DFT results

We ran DFT (PBEsol) on CaSn2Bi2 [R-3m] (-3% biaxial strain in the (10-10) plane) and found that its electronic density of states near the Fermi level (within about 0.2 eV) is 0.099 states/eV per atom, its strain-induced change in total energy is 11.69 meV atom⁻¹ and its mean in-plane stress (negative in compression) is -2.070 GPa.
We ran r²SCAN+rVV10 on HfPt<sub>2</sub>Se<sub>8</sub>Sn [P2/m] ((001) plane strained biaxially by -0.75%) and found that its unit cell dimension a is 6.342 Å, its length of lattice vector b is 3.734 Å, its unit-cell parameter c is 11.99 Å, its ρ<sub>calc</sub> is 7.713 g/cm³, its avg. NN distance r<sub>NN</sub> is 2.555 Å and its smallest first-neighbour distance of tin is 2.640 Å.
We ran r2SCAN meta-GGA on AgCr4MnSe8 [F-43m] (-2.4% biaxial strain in the (001) plane, other dimensions held) and found that its electronic density of states near the Fermi level (within about 0.4 eV) is 0.221 states/eV per atom, its spin polarisation near the Fermi level is 81.92 % and its largest atomic spin magnetic moment is 4.049 μB.
We ran PBEsol+DMFT on AlNi<sub>2</sub>Ta [P4/mmm] and found that its computed VBM–CBM gap is 0.00 eV. Experiment gives AlNi2Ta (Heusler, Fm-3m) a band gap of 0 eV (a metal, no gap).
We ran AM05 on Au<sub>3</sub>Si<sub>2</sub>Y [P6/mmm] and found that its ΔH<sub>f</sub> is -0.34 eV atom⁻¹.
We ran PET-OMat-S (machine-learned potential) on Co<sub>3</sub>Fe<sub>3</sub>MnPt [P4mm] (remark: not the ground state) and found that its average volume per atom is 12.2 A^3/atom.
We ran DFT (PBEsol) on Fe2Pd5Ni3 [C2/m] and found that its electronic density of states near the Fermi level (within about 0.2 eV) is 0.964 states/eV per atom, its spin polarisation near the Fermi level is -67.43 % and its largest atomic spin magnetic moment is 3.018 μB.
We ran BLYP on PtRh<sub>4</sub> [I4/m] and found that its electronic density of states near the Fermi level (within about 0.2 eV) is 1.718 states/eV per atom.
When Ge<sub>4</sub>Li<sub>3</sub>Rh<sub>8</sub>Zn [I4/mmm] is calculated with DFT (PBEsol) (remark: without LO-TO splitting), the highest phonon wavenumber at q = 0 (without LO–TO splitting) is 446 cm-1.
When Mo<sub>8</sub>V [I4/mmm] ((001) plane strained biaxially by +0.8%) is calculated with r2SCAN meta-GGA, the computed VBM–CBM gap is 0.00 eV.
We ran r2SCAN meta-GGA on dicalcium diarsenate [P-1] and found that its conduction-band effective mass is 0.51 m₀.
When potassium tetrahydridozincate [I4/mmm] is calculated with DFT (PBEsol), the static dielectric constant is 29.9.
When O<sub>2</sub>SbTi<sub>3</sub> [P-3m1] (at 6 GPa) is calculated with SOGGA11, the electronic density of states near the Fermi level (within about 0.2 eV) is 0.879 states/eV per atom.
When C<sub>2</sub>Hf<sub>3</sub>S<sub>2</sub>Ti [P-3m1] (P-3m1 ordering, 5% unlike pairs) is calculated with r2SCAN meta-GGA, the average volume per atom is 14.2 A^3/atom.
We ran SevenNet-l3i5 (machine-learned potential) on Sc2Hf2O7 [Fd-3m] and found that its ΔH<sub>f</sub> is -3.34 eV atom⁻¹.
We ran DFT (PBEsol) on BeZrIrAl [F-43m] and found that its strong optical absorption onset E<sub>onset</sub> at 10 μm⁻¹ is 1.362 eV, its R(589 nm) is 54.94 %, its real part of the complex refractive index at 589 nm is 6.008, its optical constant k at λ = 589 nm is 2.055, its real part of the complex refractive index at 193 nm is 1.994 and its optical constant k at λ = 193 nm is 2.699.
When BaKP [F-43m] ((110) in-plane biaxial strain of +2.4%, no out-of-plane cell relaxation) is calculated with AK13 (remark: doubtful), the conduction-band effective mass is 1.43 m₀.
We ran MACE-MPA-0 (machine-learned potential) on Ca5Bi2OSe [P4/mmm] and found that its bulk modulus K is 39 GPa.
We ran DFT-LDA on Cd2La3YO8 [Amm2] and found that its conduction-band effective mass is 0.62 m₀.
When CdPb<sub>2</sub>S<sub>4</sub>Sn [R3m] is calculated with DFT (PBEsol), the directionally averaged hole effective mass (harmonic mean) is 0.270 m₀.
We ran DFT (PBEsol) on CaCuLaSSe<sub>2</sub> [Cmcm] and found that its bulk modulus K is 55 GPa.
When BrHOSr [P6<sub>3</sub>mc] is calculated with DFT (PBEsol), the computed smallest valence-to-conduction band gap at the same k-point is 4.381 eV.
We ran DFT (PBEsol) on Mn<sub>5</sub>Pt [P-62m] (constrained to the Mn<sub>5</sub>Ni lattice) and found that its bulk modulus K is 436 GPa.
We ran HSE06 hybrid DFT on BiPbRb [P6<sub>3</sub>mc] ((11-20) in-plane biaxial strain of +3%, no out-of-plane cell relaxation) and found that its avg. NN distance r<sub>NN</sub> is 3.326 Å, its smallest first-neighbour distance of bismuth is 3.103 Å and its maximum distance from Bi to its first-shell neighbors is 3.134 Å.
When Co<sub>10</sub>MoTi [R-3] is calculated with SevenNet-l3i5 (machine-learned potential), the shear modulus (VRH average) is 66.82 GPa, the Hill-averaged Young's modulus is 179.9 GPa, the single-crystal elastic constant C11 is 296.8 GPa, the single-crystal elastic constant C12 is 182.3 GPa, the single-crystal elastic constant C13 is 117.3 GPa and the single-crystal elastic constant C33 is 328.9 GPa.
When Au<sub>4</sub>Ca<sub>2</sub>Ga<sub>3</sub>Mg [P-4m2] is calculated with BLYP, the electronic density of states near the Fermi level (within about 0.2 eV) is 0.468 states/eV per atom.
We ran optPBE-vdW on MnB [I41/amd] and found that its ΔH<sub>f</sub> is -0.45 eV atom⁻¹. Experiment gives MnB (Pnma) a formation enthalpy of -75.31 kJ/mol (298 K).
When LaPdSi2 [Cmcm] (+2.25% biaxial strain in the (001) plane, other dimensions held) is calculated with HSE06 hybrid DFT, the computed VBM–CBM gap is 0.00 eV.
When FeHf<sub>2</sub>P<sub>2</sub>Pd [P-4m2] is calculated with DFT (PBEsol), the bulk modulus K is 173 GPa.
When Sc2MnAg [P4/mmm] is calculated with PBEsol+SOC, the net magnetic moment μ is 0.23 Bohr magnetons per atom.
We ran DFT (PBEsol) on B2PAs [I-42d] (+1.6% uniaxial strain along [001]) and found that its average volume per atom is 12.7 A^3/atom.
We ran DFT-LDA on Li<sub>2</sub>HgGeS<sub>2</sub>Se<sub>2</sub> [Fmm2] (+2% biaxial strain in the (001) plane, other dimensions held) (remark: doubtful) and found that its directionally averaged hole effective mass (harmonic mean) is 1.094 m₀.